Computed values

SnGe6Se3Te4 (R3m, No. 160), under biaxial strain of +0.75% in the (0001) plane by r2SCAN+rVV10 → lattice strain Δd/d0 of the (0001) planes -0.894 %
Zn6MgSe5Te2 (R3m, No. 160), under biaxial strain of -0.8% in the (0001) plane by r²SCAN → lattice strain Δd/d0 of the (0001) planes 0.482 %
In3Cu2Ti3 (P-62m, No. 189), under biaxial strain of +0.8% in the (0001) plane by PBEsol → lattice strain Δd/d0 of the (0001) planes -0.892 %
Ni2Co4Fe (R3m, No. 160), under biaxial strain of -0.5% in the (0001) plane by PBEsol → lattice strain Δd/d0 of the (0001) planes 0.305 %
GeC (P3m1), -2% biaxial strain in the (0001) plane by r2SCAN+rVV10 → lattice strain Δd/d0 of the (0001) planes 0.325 %
CrV2S4Se2 (P3m1, No. 156), under biaxial strain of +1.5% in the (0001) plane by rev-vdW-DF2 → lattice strain Δd/d0 of the (0001) planes -0.822 %
WTiS2Se2 (P-6m2), -2.4% biaxial strain in the (0001) plane by r2SCAN+D3(BJ) → lattice strain Δd/d0 of the (0001) planes 1.147 %
Zr4Ir2Co (R-3m), -2% biaxial strain in the (0001) plane by PBEsol → lattice strain Δd/d0 of the (0001) planes 3.090 %